* chalcopyrite-type ZnGeP₂: mBJ hole mass (harmonic mean over directions) 0.285 m_e [experimental value: hole mass 0.5 m_e (260 to 430 K, transport)]
* BaAl2ZrO6 (R32): PW91 hole mass (harmonic mean over directions) 1.099 m_e
* YScN₂ (C2/m, no. 12): r2SCAN+rVV10 hole mass (harmonic mean over directions) 0.375 m_e
* MgCdS2 (R-3m), -1.6% uniaxial strain along [11-20]: PBE+D4 hole mass (harmonic mean over directions) 0.728 m_e, energy relative to the unstrained cell 1.683 meV/atom, uniaxial stress, positive in tension -1.874 GPa
* ZrSi₂O₆ (C222, no. 21), -4.5% biaxial strain parallel to (100): LDA (remark: doubtful) hole mass (harmonic mean over directions) 2.097 m_e
* calcite-type MnCO₃: PBE (remark: doubtful) hole mass (harmonic mean over directions) 3.381 m_e
* CuK₅Sb₂ (R3̄m, no. 166), +2.4% (0001) biaxial strain, out-of-plane dimension fixed: LDA (remark: doubtful) hole mass (harmonic mean over directions) 0.983 m_e
* Al2Se2ClBr (Pmm2): r2SCAN hole mass (harmonic mean over directions) 0.475 m_e
* Pb2HfZrO6 (I4mm), +1% biaxial strain in the (110) plane: PBEsol (remark: doubtful) hole mass (harmonic mean over directions) 0.560 m_e
* Zn2SSe (P3m1), +1% biaxial strain in the (0001) plane, other dimensions held: PBE+U hole mass (harmonic mean over directions) 0.357 m_e, energy relative to the unstrained cell 1.908 meV/atom, mean in-plane stress, positive in tension 1.432 GPa
* GeSSe (P3m1, no. 156): r2SCAN+D3(BJ) (remark: doubtful) hole mass (harmonic mean over directions) 0.512 m_e
* Ga₄Al₂P₃As₃ (P1, no. 1), -1% uniaxial deformation along [010]: r2SCAN (remark: doubtful: the result may have an error that comes from the set-up or the analysis) hole mass (harmonic mean over directions) 0.236 m_e